DFT results

OH/H-terminated Si(100)-(2×1) (one of each per dimer, all OH on the same side of the dimer row), O atom (in a molecule with no bond to the surface; bonded to H and C; accepting an H bond from O, donating an H bond to O) of intact adsorbed MeOH, θ = 0.85 nm⁻² by r²SCAN+rVV10 => interatomic distance between bonded O and H atoms 0.98 Å, interatomic distance between bonded O and C atoms 1.43 Å, accepted H-bond length (H···acceptor, O donor) 1.65 Å, H···O distance as donor D in D–H···O 1.78 Å, height z (z = 0 at the top heavy atom of the adsorbate-free surface) 1.4 Å
clean AlN (10-10), reaction H2O(g) → OH* + H* (dissociative adsorption; OH goes to the Al atom and H to the N atom) at two top atoms that surface each other across a trough (bare Al and bare N), lateral cell area of 1.23 nm² by ωB97M-V//r²SCAN+rVV10 (remark: not checked against measurements) => reaction energy with the separated reactants as the zero of energy, to the product -2.82 eV
MoP in No. 187, Al_{P} defect, rich limits from the elemental reference phases or the onset of spontaneous vacancy formation, neglecting secondary compound phases by PBEsol on r²SCAN geometries (remark: not checked against measurements) => heat of solution of bulk aluminum at the Mo-rich limit 0.31 eV, heat of solution of bulk aluminum at the P-rich limit 1.83 eV
amorphous AlOF, reaction Al* + 3 F* → Al vacancy + AlF3(g) at a top Al atom (originally bonded to 4 F and 2 O), in a rebuilt form of the surface, 1.39 nm² cell by r²SCAN+rVV10 (remark: not checked against measurements; one site of one small amorphous model) => desorption energy of the volatile etch product 5.59 eV
gas-phase reaction Hf(CH3)2Cp2 + cyclo[OSiH2OSiH2OSiH2OSiH2] → Hf(OSiH2OSiH2OSiH2OSiH2CH3)(CH3)Cp2, second reactant: a molecular model of a siloxane ring of four Si; surface modeled: silica by ωB97X-D3(BJ) => length of the reacting Hf–C bond in the first reactant 2.25 Å, Mayer bond order (MBO) of the reactive Hf–C bond in the first reactant 1.07, Hirshfeld stockholder charge of the first reactant's hafnium atom 0.53 e, length of the reacting Si–O bond in the second reactant 1.63 Å, Mayer bond order of the reacting Si-O bond in the second reactant 1.12, Si Hirshfeld charge (reaction site, second reactant) 0.5 e
amorphous In-Ga-Zn oxide (In:Ga:Zn = 3:1:1), O atom (bonded to 3 In and 1 Zn at 1.97 to 2.30 Å), defect-free, quenched sample 3 by HSE06 on r²SCAN geometries (remark: such values missed their lab check; a learned potential made the glass) => ¹⁷O QCC (C_Q) 2.58 MHz
gaseous SiH2BrI by ωB97X-D3(BJ) => net dipole moment 1.02 D
the reaction Ru(cyclo[C(C(CH3)2)CHCHC(CH3)CHCH])(chd)* → Ru(chd)* + cyclo[C(C(CH3)2)CHCHC(CH3)CHCH]* on Ru(10-11), chd: 1,3-cyclohexadiene by RPBE//rev-vdW-DF2 (remark: this method puts whole depositions too far uphill) => ΔE_r (each adsorbed species calculated separately) -1.36 eV
bare W(110), MoO2Cl2 adsorbed on a full inhibitor layer of dichlorodimethylsilane (bound by SiMe2Cl2 → SiC2H6* + 2 Cl*; 2.0 per nm²), 1.48 nm² cell by transition-state theory on optB88-vdW//r²SCAN+rVV10 (remark: not checked against measurements; the inhibitors move aside, over an unknown barrier; with estimated vibrations) => activation energy for molecular desorption from the Arrhenius equation at 400 °C 2.54 eV, 250 °C rate constant for desorption as the intact molecule, as log10(k/s⁻¹) -6.5, 400 °C rate constant for desorption as the intact molecule, as log10(k/s⁻¹) -1.0, 550 °C rate constant for desorption as the intact molecule, as log10(k/s⁻¹) 2.4
interstitial O in the subsurface of Co/Si-terminated CoSi(100), most stable subsurface site at depths of 2.15 to 4.3 Å, 1.3 O per nm² by BEEF-vdW on rescaled rev-vdW-DF2 geometries (remark: the same calculation in rev-vdW-DF2 missed its lab check on pure metals) => ΔE relative to on-surface O 3.56 eV
rutile SnO2 in P42/mnm, vacancy on Sn's site, charge -4, no free-carrier scattering, 1e20 defects/cm³ by PBEsol (partly with r²SCAN force constants) + T-matrix and Boltzmann transport (remark: the same calculation in r2SCAN missed its lab check on dopants that give free carriers; the defect's scattering is probably a little low; the change in the bonds probably reaches beyond the atoms calculated; a lower structure may have been missed; this charge state may not be the stable one) => ⟨τ_ph-def⁻¹⟩ at 1.5 THz 12 ns⁻¹, ⟨τ_ph-def⁻¹⟩ at 2 THz 61 ns⁻¹, ⟨τ_ph-def⁻¹⟩ at 3 THz 140 ns⁻¹, ⟨τ_ph-def⁻¹⟩ at 4 THz 210 ns⁻¹, ⟨τ_ph-def⁻¹⟩ at 6 THz 170 ns⁻¹, ⟨τ_ph-def⁻¹⟩ at 8 THz 150 ns⁻¹
three-coordinated Si bonded to one Ge, one O and one Si near the interface of HfO2/SiO2 on Si0.75Ge0.25(001) biaxially strained to Si, 0.6 Å into the Si0.75Ge0.25 from interface 1, the upper (001) face of Si0.75Ge0.25 against SiO2, total charge 0, reaction: Si• + H2S → Si-SH + H by LC-ωPBE (remark: one path at one site in one model; the released atom ends up bonded, not free; an end point may not be fully relaxed; more than one step, with one saddle converged; not checked against measurements) => activation energy of the forward reaction 0.54 eV
amorphous SiOCN with 11% H (modelled as Si40O40N18C10H14), reaction Si-N + HF → Si-F + H-N of one molecule with one Si-N bond, at one 1.73 Å bond picked for a low transition state, with the attacked Si bonded to 3 O and 1 N, and the leaving N to 1 H and 2 Si at angles of 116° and 116° to the bond by r²SCAN+rVV10 (remark: not checked against measurements; the glass is a bond-switching model) => relative energy ΔE of the reactant complex (free gas + empty glass = 0) -0.83 eV
aqueous half-reaction [Co(H3SiO4)(H2O)5]²⁺ + e⁻ ⇌ [Co(H3SiO4)(H2O)5]⁺, ligand, in any protonation state: silicate by PBE0-D3(BJ)/SMD//B3LYP-D4 with 12 explicit outer waters (remark: the method's mean absolute error on like measurements is 0.19 V) => standard reduction potential vs. SHE 1.92 V
bare Cu(111), ethanethiol adsorbed, 0.88 nm² cell by transition-state theory on rev-vdW-DF2//r²SCAN+rVV10 (remark: this method missed its lab check on desorption) => activation energy for molecular desorption from the Arrhenius equation at 250 °C 0.64 eV, 150 °C rate constant for desorption as the intact molecule, as log10(k/s⁻¹) 8.6, 250 °C rate constant for desorption as the intact molecule, as log10(k/s⁻¹) 10.1, 350 °C rate constant for desorption as the intact molecule, as log10(k/s⁻¹) 11.1, 450 °C rate constant for desorption as the intact molecule, as log10(k/s⁻¹) 11.8
adsorbed Cu monomer on clean W2N(001) in the tetragonal β-Mo2N-type phase by transition-state theory on rev-vdW-DF2 (remark: the same calculation in r2SCAN+rVV10 missed its lab check on barriers; the surface is metastable, as it has a lower form) => Γ_hop per path in the second easiest direction at 25 °C 1.5e-05 s⁻¹, Γ_hop per path in the second easiest direction at 100 °C 0.056 s⁻¹, Γ_hop per path in the second easiest direction at 250 °C 670 s⁻¹, Γ_hop per path in the second easiest direction at 400 °C 120000 s⁻¹
reaction Ni(Me-amd)2(g) + 2/3 Si3H8(g) → NiSi2(s) + HMe-amd(g) + CH3NCCH2(g) + CH2NH(g) + 8/3 H2(g), HMe-amd: N,N'-dimethylacetamidine, Me-amd: N,N'-dimethylacetamidinate by CCSD(T) with measured sublimation enthalpies and rev-vdW-DF2's formation energy of the solid => 298 K reaction enthalpy 0.05 eV
surface-fluorinated β-Ga2O3(010), 11.6 F nm⁻², reaction Ga* + 3 F* + 2 PEt3(g) → Ga vacancy + GaF3(PEt3)2(g) at a top Ga atom (originally bonded to 3 F and 2 O), A = 1.37 nm² per surface cell by ωB97M-V//r²SCAN+rVV10 (remark: not checked against measurements; the surface is metastable, as it has a lower form) => ΔE_rxn per atom removed (overall reaction) 2.33 eV
wurtzite AlN alloyed with Lu at 33.3% of the cation sites, (0001) film, equibiaxial strain -3%, one SQS realization, cell contents Al32Lu16N48 by DFT-PBEsol (remark: not checked against measurements) => lattice constant a 3.218 Å, unit-cell parameter c 5.270 Å
oxygen interstitial (O_i) in amorphous In-Ga oxide with In:Ga = 1:5, site that at defect charge 0 hosts a peroxo group, with two O–Ga bonds of 1.93 and 2.01 Å from one O and two of 1.94 and 2.18 Å from the other by DD-PBE0 (remark: a learned potential made the glass; not checked against measurements, and a related check on crystals missed; a single hole may be bound too weakly; one site in one model) => transition level ε(0/-1) measured down from the CBM 1.41 eV, transition level ε(-1/-2) measured down from the CBM 2.40 eV, transition level ε(0/-1) measured from the VBM 2.97 eV, transition level ε(-1/-2) measured from the VBM 1.98 eV
gaseous Pt(CO)4⁻, doublet, in loosely held pieces, anion of: tetracarbonylplatinum by ωB97X-D3(BJ) => Hirshfeld charge on Pt -0.04 e, Hirshfeld atomic spin population of platinum 0.20
4H-SiC, C_{i} defect, 4H polytype, charge -1, spin 1/2, about Cs symmetry, nucleus: Si with 4 C at 1.78 to 1.90 Å, 1.78 Å from the atom with the most spin, the higher in isotropic coupling's size of 2 such by DD-PBE0 on HSE06 geometries (remark: the isotropic part lacks core polarization) => ²⁹Si a_iso 31.5 MHz, anisotropic ²⁹Si hyperfine constant b (A∥ = a + 2b) 0.65 MHz
SiF3CH3 adsorbed on Si-terminated C54-TiSi2(111) by rev-vdW-DF2 => C-H bond length of the adsorbed species 1.10 Å, C-Si bond length of the adsorbed species 1.83 Å, Si-F bond length of the adsorbed species 1.59 Å
undercoordinated C site (three Si neighbors, one dangling bond) to which H has been added near the boundary between SiO2 and the polar planes of 4H-SiC (model 3), 0.9 Å from the SiO2/4H-SiC(000-1) C-face interface (interface 2), on the 4H-SiC side by DFT (r2SCAN) (remark: one site in one model; a lower structure may be missing; the same calculation in HSE06 missed its lab check) => binding energy of H relative to a free H atom (positive if bound), charge state 0 before and after binding 4.41 eV, H binding energy E_B w.r.t. the free atom in the p-type limit (E_F at the VBM of 4H-SiC, positive means bound) 4.41 eV, H removal energy referenced to the free atom at E_F = (E_c + E_v)/2 of 4H-SiC (positive if bound) 4.41 eV, E_b vs. free H atom (E_F = E_c of 4H-SiC, > 0 if bound) 3.12 eV